When the (11-20) surface of MgCdZnO3 (P3m1) (10.1 Å film) is calculated with DFT-PBE, the calculated band-gap energy is 1.12 eV.